Within vdW-DF3-opt2, Ti2Hf (P6/mmm) (at the lattice parameters of HfZr2) is found to have a density of electronic states g(E) within roughly 0.2 eV on either side of the Fermi level of 1.087 states/eV per atom and a ⟨v_F⟩ of 2.049 10⁵ m/s.

ZnNb3 (Pm-3n) was studied in DFT (r2SCAN), where its formation enthalpy equals 0.0 eV atom⁻¹.

GaAl4N5 (Imm2) (-0.5% uniaxial strain along [100]) was studied in r²SCANh, where its calculated direct band gap equals 4.460 eV.

V3Cr2W7 (Immm) (+3.6% biaxial strain in the (100) plane) was studied in DFT (r2SCAN), where its distance from chromium to the furthest atom in its first coordination sphere equals 2.739 Å and its (100) out-of-plane strain equals -3.467 %.